DFT results

DFT-r2SCAN run on (120) marcasite-type cobalt diselenide surface finished: surface energy = 0.51 J/m2
DFT-r2SCAN run on Cu6NiAl7Te14 [P-4m2, #115] finished: density = 5.26 g/cm³, energy above competing phases = 29 meV/atom, cohesive energy = 3.43 eV/atom, states at Fermi level = 0.06 per eV per atom
r²SCAN+rVV10 run on GeMoSe5 [P-1, #2] finished: energy of formation = -0.43 eV/atom
DFT-HSE06 run on Sc2S3 (discandium trisulfide) [R-3c, #167] finished: calculated band gap = 2.59 eV; vs measured: Sc2S3 (Fddd): band gap 2.78 eV
DFT-r2SCAN run on (001) LiFeCo2 surface [P4/mmm, #123], another cut finished: surface energy = 1.31 J/m2
DFT-r2SCAN run on Ti2MnCu [Fm-3m, #225] finished: volume = 13.6 Å³/atom
DFT-HSE06 run on Cu2AuAsS4 [I-42m] finished: calculated band gap = 0.75 eV
DFT-r2SCAN run on Hf5Mo2Co8Al5 [I4/mmm, #139] (remark: the magnetic order is undecided) finished: largest atomic moment = 1.16 μB, magnetisation = 0.00 T, size of the spin polarisation at Fermi level = 0.00 %, lead of parallel spins over the best other order = -23 meV per magnetic atom